[r2SCAN+rVV10+SOC] InSbSe2 in R-3m, (11-20) surface, 6.2 Å film (remark: doubtful: it includes the strain energy of another functional's geometry): surface formation energy = 0.51 J/m²
[r²SCAN] Heusler TiPd2Sn in Fm-3m, Ag substituting for Pd, 1 in 16: substitutional energy = 1.34 eV
[PBEsol] Al2Rh2Sr in P4/nmm: atomic volume = 18.7 Å3/atom
[HSE06] La2NiY (1 1 0) surface in P4mm, 9.8 Å thick film: work function φ = 2.78 eV
[GW (G0W0@PBEsol)] Ge5Si7 in P-4m2: calculated maximum gap around the Fermi energy = 0.676 eV, calculated HOMO-LUMO gap = 0.676 eV
[HSE06] Ir7Nb in Fm-3m, Ag-on-Ir substitution (AgIr) (next to 12 Ir), sublattice concentration 1/28: near-Fermi-level density of states (DOS, window half-width ≈ 0.4 eV) = 0.501 states/eV per atom
[PBEsol] In2MnNiO6 in P21/c, (010) surface, 10.6 Å film: largest local spin magnetic moment μ_spin = 2.650 μB
[LDA] Mo2STe3 in P-6m2, neutral S-on-Mo antisite (site 2 of 3), 36-atom cell, from the pure elements (remark: doubtful: it includes the strain energy of another functional's geometry): energy of formation = 3.48 eV
[HSE06] Br5Li2Mn in Cm, Cd-on-Mn substitution (CdMn), sublattice concentration 1/4: substitutional energy = 2.04 eV
[MS-PBEl] AsAuTe in P-1: calculated band-gap energy = 0.00 eV
[HSE06] Cu3Au-type InNi3 (3 1 1) surface, 6.7 Å thick film: near-Fermi-level density of states (DOS, window half-width ≈ 0.2 eV) = 0.266 states/eV per atom, spin polarization P close to the Fermi level = -12.10 %, largest local spin magnetic moment μ_spin = 0.993 μB
[r2SCAN+SOC] NbS2Te2W, freestanding sheet (remark: doubtful: the cells may differ in a second way, such as a distortion that only some of them made, so their differences needn't come from the stated change): near-Fermi-level density of states (DOS, window half-width ≈ 0.4 eV) = 0.498 states/eV per atom
[LDA] BiPSc2 in P63/mmc, Sb-on-Bi substitution (SbBi), sublattice concentration 1/8: near-Fermi-level density of states (DOS, window half-width ≈ 0.4 eV) = 0.503 states/eV per atom
[HSE06] Ag3BaSb2 (1 1 0) surface in C2/m, 13.2 Å thick film (remark: doubtful: it includes the strain energy of another functional's geometry): surface formation energy = 0.53 J/m²
[PBEsol] Fr4HfTe4 in I-42m, (110) surface, 5.5 Å film: valence band maximum below the vacuum level = 3.78 eV
[PET-OMat-S (machine-learned potential)] Al3PtRu2 in P4/mmm: bulk elastic modulus = 192 GPa
[PBEsol] Fe3PtZr8 in C222: ΔH_f = -0.32 eV/atom
[rVV10] ordered GaTeBr0.5I0.5 in Cm, neutral Br vacancy (VBr), 36-atom simulation cell, with respect to the elemental phases: energy of formation = 2.47 eV
[r²SCAN] FeIr7 in Fm-3m, neutral Ir vacancy (VIr) (site 1 of 3), Ir-rich environment, 32 atoms per supercell: energy of formation = 2.40 eV
[rev-vdW-DF2] Cd2PbTe3 in Pmn21, Sn-on-Pb substitution (SnPb), sublattice concentration 1/4: calculated maximum gap around the Fermi energy = 1.135 eV, calculated HOMO-LUMO gap = 1.135 eV
[AM05] NiCu7Zn4 in P-1, neutral Zn vacancy (site 2 of 2), 24-atom cell, from the pure elements (remark: doubtful: it includes the strain energy of another functional's geometry): energy of formation = 2.13 eV
[PBEsol] rutile SnO2 in P42/mnm (remark: doubtful): direction-averaged optical dielectric constant = 4.630, long-wavelength index of refraction (isotropic average) = 2.152; vs experiment: electronic permittivity 3.9 (rutile), refractive index 2 (at 589 nm)
[PBEsol] Ni3SbSn2 (1 0 0) surface in Cmcm, 17.7 Å thick film: surface formation energy = 1.41 J/m²
[r²SCAN] Ca2NiZn7 in C222, Au substituting for Zn (site 2 of 5), 1 in 21 (remark: doubtful): near-Fermi-level density of states (DOS, window half-width ≈ 0.4 eV) = 0.443 states/eV per atom